AMSET without the carriers' screening of phonons (r2SCAN's bands fitted to HSE06's, with spin-orbit coupling) run on Hg₂As₃P (space group P2₁2₁2₁), temperature: 600, bands: hse06, carriers: holes, doping: 19 finished: AMSET-predicted Seebeck coefficient α at n_h = 10¹⁹ cm⁻³ and T = 600 K = 377 uV/K, maximum p-type power factor at 600 K from AMSET = 12.8 μW/(cm K²), peak thermoelectric power factor (PF) for holes along the most favorable axis calculated with AMSET at 600 K = 18.6 μW/(cm K²), ratio of the maximum p-type power factor along the best axis to the worst-axis power factor at the same carrier concentration (AMSET, 600 K) = 2.0, peak p-type ZT at 600 K with an assumed lattice thermal conductivity = 0.64
AMSET without the carriers' screening of phonons (r2SCAN's bands fitted to HSE06's, with spin-orbit coupling) run on KBiTe2 (space group R-3m), temperature: 600, bands: hse06, carriers: holes, doping: 19 finished: AMSET-predicted Seebeck coefficient α at n_h = 10¹⁹ cm⁻³ and T = 600 K = 535 uV/K, maximum p-type power factor at 600 K from AMSET = 7.2 μW/(cm K²), peak thermoelectric power factor (PF) for holes along the most favorable axis calculated with AMSET at 600 K = 10.2 μW/(cm K²), ratio of the maximum p-type power factor along the best axis to the worst-axis power factor at the same carrier concentration (AMSET, 600 K) = 8.5, peak p-type ZT at 600 K with an assumed lattice thermal conductivity = 0.37
AMSET without the carriers' screening of phonons (r2SCAN's bands fitted to HSE06's, with spin-orbit coupling) run on MgZn₃Sb₄ (space group Pc), temperature: 600, bands: hse06, carriers: holes, doping: 19 finished: AMSET-predicted Seebeck coefficient α at n_h = 10¹⁹ cm⁻³ and T = 600 K = 292 uV/K, maximum p-type power factor at 600 K from AMSET = 25.8 μW/(cm K²), peak thermoelectric power factor (PF) for holes along the most favorable axis calculated with AMSET at 600 K = 33.2 μW/(cm K²), ratio of the maximum p-type power factor along the best axis to the worst-axis power factor at the same carrier concentration (AMSET, 600 K) = 1.8, peak p-type ZT at 600 K with an assumed lattice thermal conductivity = 0.79
AMSET without the carriers' screening of phonons (r2SCAN's bands fitted to HSE06's, with spin-orbit coupling) run on Cd₂NiO₄ (space group P4₁22), temperature: 600, bands: hse06, carriers: holes, doping: 19 finished: AMSET-predicted Seebeck coefficient α at n_h = 10¹⁹ cm⁻³ and T = 600 K = 670 uV/K, maximum p-type power factor at 600 K from AMSET = 7.5 μW/(cm K²), peak thermoelectric power factor (PF) for holes along the most favorable axis calculated with AMSET at 600 K = 10.0 μW/(cm K²), ratio of the maximum p-type power factor along the best axis to the worst-axis power factor at the same carrier concentration (AMSET, 600 K) = 1.6, peak p-type ZT at 600 K with an assumed lattice thermal conductivity = 0.41